DFT results

Pb2NiSe2Te [P3m1] by MACE-MPA-0 (machine-learned potential) (remark: doubtful: it relaxed to a cell whose proportions differ from the given one's by over 8%) -> formation energy from the elements -0.3 eV per atom
AlGa2N3 [Imm2, orthorhombic], +0.5% biaxial strain in the (001) plane by PET-OMat-S (machine-learned potential) -> average volume per atom 11 A^3/atom
smithsonite (ZnCO3) [R-3c], at 5 GPa by PBEsol -> minimum optical phonon frequency ω_min at the Γ point (imaginary modes negative) 148.9 cm^-1
La3Ag3Si2Ge [P-6], +0.5% biaxial strain in the (0001) plane by r2SCAN -> average volume per atom 23 A^3/atom